Q: What does MS2 give for Mg4NSbCl2 (#119)?
A: The calculated band gap is 0.89 eV.